Task: estimate the transition-state theory with Eckart tunneling on PBE0-D3(BJ)//ωB97X-D3(BJ) result for the gas-phase protolysis WOCl4 + H2O2 → WO(OOH)Cl3 + HCl (remark: the same calculation in ωB97M-V missed its lab check on rates).
Answer: log10 of the rate constant in cm³ molecule⁻¹ s⁻¹ (100 °C, high-pressure limit) -17.0, log10 of the rate constant in cm³ molecule⁻¹ s⁻¹ (200 °C, high-pressure limit) -16.4, log10 of the rate constant in cm³ molecule⁻¹ s⁻¹ (300 °C, high-pressure limit) -16.0 and log10 of the rate constant in cm³ molecule⁻¹ s⁻¹ (400 °C, high-pressure limit) -15.7

Q: What does transition-state theory with Eckart tunneling on PBE0-D3(BJ)//ωB97X-D3(BJ) give for the gas-phase reaction MoO2Br2 + cyclo[OSiH2OSiH2OSiH2] → MoO2(OSiH2OSiH2OSiH2Br)Br (second reactant: a molecular model of a siloxane ring of three Si; surface modeled: silica) (remark: not checked against measurements)?
A: The log10 of the rate constant in cm³ molecule⁻¹ s⁻¹ (100 °C, high-pressure limit) is -27.1, the log10 of the rate constant in cm³ molecule⁻¹ s⁻¹ (200 °C, high-pressure limit) is -24.6, the log10 of the rate constant in cm³ molecule⁻¹ s⁻¹ (300 °C, high-pressure limit) is -22.9 and the log10 of the rate constant in cm³ molecule⁻¹ s⁻¹ (400 °C, high-pressure limit) is -21.7.